formula	space group	case	method	remark	result
Sc3InAl4N8	Cm	neutral indium-on-scandium antisite (site 3 of 3), periodic cell with 32 atoms	DD-r²SCANH	-	calculated largest eigenvalue gap in the neighborhood of the Fermi level 3.071 eV; calculated energy of the lowest unoccupied state relative to the highest occupied state 3.071 eV
CaTiIr2Ge (100)	I-4m2	thickness t = 8.1 Å	mBEEF	doubtful: it includes the strain energy of another functional's geometry	surface energy 1.48 J/m²
Ti3Ag2	I4/mmm	neutral Ti vacancy (next to 8 Ti), 25-atom cell, Ag-rich	LDA	doubtful: it includes the strain energy of another functional's geometry	defect formation energy 2.20 eV
W4Mo4Cr (110)	Fmmm	thickness t = 8.0 Å	PBEsol	-	surface energy 3.64 J/m²
Nb3Au2	I4/mmm	arsenic substituting for gold, 1 out of 10	HSEsol	-	electronic density of states near the Fermi level (within about 0.4 eV) 0.438 states/eV per atom
MoReS3Se	P2/m	-	HSE06+D3(BJ)	doubtful: it includes the strain energy of another functional's geometry	formation energy per atom -0.68 eV/atom
Sc2ZrO (100)	Cmmm	thickness t = 4.8 Å	MACE-MPA-0 (machine-learned potential)	-	surface energy 1.08 J/m²
Ba2LaTaO6	R-3	iron substituting for tantalum, 1 out of 4	PBEsol	-	calculated largest eigenvalue gap in the neighborhood of the Fermi level 1.151 eV; calculated energy of the lowest unoccupied state relative to the highest occupied state 1.151 eV
Au5Al2	P-1	Sn substituting for Al, 1 in 8	PBEsol	-	ΔE_sub 0.68 eV
purple gold (AuAl2)	-	thin film exposing the (311) face, ~13 Å thick	mBEEF	-	electron work function 4.83 eV
HgTlCl (100)	P4/nmm	thickness t = 10.9 Å	HSE12	-	IP 5.04 eV
MnCoO4	C2/m	-	HISS	-	net spin moment 0.67 μB/atom